a collision-limit estimate on CCSD(T)//PBE0-D3(BJ) predicts that the gas-phase reaction [ZnMe(NEtMe)]2 → 2 ZnMe(NEtMe) (remark: not checked against measurements) has a log10 of an upper bound on the high-pressure rate constant in s⁻¹ at 200 °C of 3.1, a log10 of an upper bound on the high-pressure rate constant in s⁻¹ at 300 °C of 6.0 and a log10 of an upper bound on the high-pressure rate constant in s⁻¹ at 400 °C of 8.0.
a collision-limit estimate on ωB97M(2)//PBE0-D3(BJ) gives the gas-phase reaction Al(NH2)(NMe2)2 → Al(NH2)(NMe2) + NMe2 (remark: not checked against measurements) a log10 of an upper bound on the high-pressure rate constant in s⁻¹ at 200 °C of -22.5, a log10 of an upper bound on the high-pressure rate constant in s⁻¹ at 300 °C of -15.1 and a log10 of an upper bound on the high-pressure rate constant in s⁻¹ at 400 °C of -9.9.
a collision-limit estimate on r2SCAN-D4//PBE0-D3(BJ) predicts that the gas-phase reaction Fe(hfac)3 → Fe(hfac)2 + hfac (hfac: hexafluoroacetylacetonato) (remark: not checked against measurements; a ground state's spin is unsure) has a log10 of an upper bound on the high-pressure rate constant in s⁻¹ at 200 °C of -6.4, a log10 of an upper bound on the high-pressure rate constant in s⁻¹ at 300 °C of -1.6 and a log10 of an upper bound on the high-pressure rate constant in s⁻¹ at 400 °C of 1.8.
a collision-limit estimate on r2SCAN-D4//PBE0-D3(BJ) gives the gas-phase reaction Cu(nacnac)2 → Cu(nacnac) + nacnac (nacnac: N,N'-dimethyl-2,4-pentanediiminato) (remark: not checked against measurements) a log10 of an upper bound on the high-pressure rate constant in s⁻¹ at 200 °C of -8.2, a log10 of an upper bound on the high-pressure rate constant in s⁻¹ at 300 °C of -3.1 and a log10 of an upper bound on the high-pressure rate constant in s⁻¹ at 400 °C of 0.5.
a collision-limit estimate on r2SCAN-D4//PBE0-D3(BJ) predicts that the gas-phase reaction InMe2F → InMe2 + F (remark: not checked against measurements) has a log10 of an upper bound on the high-pressure rate constant in s⁻¹ at 200 °C of -38.6, a log10 of an upper bound on the high-pressure rate constant in s⁻¹ at 300 °C of -28.9 and a log10 of an upper bound on the high-pressure rate constant in s⁻¹ at 400 °C of -22.1.
a collision-limit estimate on ωB97M(2)//PBE0-D3(BJ) predicts that the gas-phase reaction Ru(dmamp)2 → Ru(dmamp) + dmamp (dmamp: 1-dimethylamino-2-methyl-2-propoxo) (remark: not checked against measurements; a ground state's spin is unsure) has a log10 of an upper bound on the high-pressure rate constant in s⁻¹ at 200 °C of -36.1, a log10 of an upper bound on the high-pressure rate constant in s⁻¹ at 300 °C of -25.9 and a log10 of an upper bound on the high-pressure rate constant in s⁻¹ at 400 °C of -18.8.
a collision-limit estimate on r2SCAN-D4//PBE0-D3(BJ) predicts that the gas-phase reaction SeMe(NHtBu) → SeMe + NHtBu (remark: not checked against measurements) has a log10 of an upper bound on the high-pressure rate constant in s⁻¹ at 200 °C of -3.9, a log10 of an upper bound on the high-pressure rate constant in s⁻¹ at 300 °C of 0.1 and a log10 of an upper bound on the high-pressure rate constant in s⁻¹ at 400 °C of 2.9.
a collision-limit estimate on PBE0-D3(BJ) predicts that the gas-phase reaction W(iPr)F5 → WF5 + iPr (remark: not checked against measurements) has a log10 of an upper bound on the high-pressure rate constant in s⁻¹ at 200 °C of 1.2, a log10 of an upper bound on the high-pressure rate constant in s⁻¹ at 300 °C of 4.5 and a log10 of an upper bound on the high-pressure rate constant in s⁻¹ at 400 °C of 6.9.